Simulation summary

Calculations on orthorhombic CdZn3S3O in Amm2, #38 with PBE+U (remark: doubtful: it includes the strain energy of another functional's geometry) yield a ΔH_mix relative to CdZn3O4 (Amm2) and CdZn3S4 (Amm2) of 105.5 meV atom⁻¹.